Computed values

- C3H3N7O3 [P-1]: r2SCAN+rVV10 C44 4.2 GPa, C55 20.7 GPa, C66 5.1 GPa, C14 -2.3 GPa, C15 -0.7 GPa, C16 0.2 GPa
- Sc3GeC [Pm-3m]: r2SCAN C11 259 GPa, C12 37.7 GPa, C44 79.8 GPa
- MoO3 (molybdic oxide) [Cmcm]: r2SCAN C11 125 GPa, C12 61.5 GPa, C13 90.5 GPa, C22 127 GPa, C23 68.0 GPa, C33 317 GPa
- La6PTe3S2 [C2/m]: r2SCAN+rVV10 C44 56.5 GPa, C55 56.2 GPa, C66 40.4 GPa, C15 -24.8 GPa, C25 24.7 GPa, C35 0.1 GPa
- CoZn8 [I4/mmm]: r2SCAN C11 140 GPa, C12 65.9 GPa, C13 102 GPa, C33 116 GPa, C44 61.6 GPa, C66 45.9 GPa
- ScTi3Fe8 [R3m]: r2SCAN C11 259 GPa, C12 81.3 GPa, C13 71.2 GPa, C33 269 GPa, C44 79.0 GPa, C14 -14.1 GPa
- TaNbMo6 [P4/mmm]: r2SCAN C11 391 GPa, C12 218 GPa, C13 153 GPa, C33 458 GPa, C44 88.8 GPa, C66 153 GPa
- Sr3As2 [Pnma]: r2SCAN+rVV10 C11 62.9 GPa, C12 28.2 GPa, C13 22.8 GPa, C22 79.7 GPa, C23 23.3 GPa, C33 64.2 GPa
- Ba2CaAl2Sb4 [C2/m]: r2SCAN+rVV10 C44 21.3 GPa, C55 21.2 GPa, C66 22.2 GPa, C15 1.5 GPa, C25 -1.7 GPa, C35 3.8 GPa
- BaMn2PN [Cmcm]: r2SCAN (remark: elastically unstable) C44 -1.0 GPa, C55 64.2 GPa, C66 -16.0 GPa
- C14H18N2O5Zn [C2/c]: r2SCAN+rVV10 C11 85.3 GPa, C12 28.9 GPa, C13 28.1 GPa, C22 46.5 GPa, C23 16.1 GPa, C33 50.5 GPa
- Sc5N4 [R-3m]: r2SCAN C11 352 GPa, C12 83.9 GPa, C13 58.6 GPa, C33 291 GPa, C14 -14.2 GPa
- Tb5Au2Bi [I4/mcm]: r2SCAN C11 99.0 GPa, C12 49.7 GPa, C13 52.9 GPa, C33 87.2 GPa, C44 38.4 GPa, C66 16.8 GPa
- SrPt2P [P6_222]: r2SCAN C11 168 GPa, C12 101 GPa, C13 102 GPa, C33 158 GPa, C44 29.0 GPa
- HfTi2Ni4As4 [Pm]: r2SCAN C46 3.0 GPa
- Ba2Cu3P4 [Ibam]: r2SCAN C11 148 GPa, C12 41.9 GPa, C13 38.6 GPa, C22 135 GPa, C23 49.7 GPa, C33 120 GPa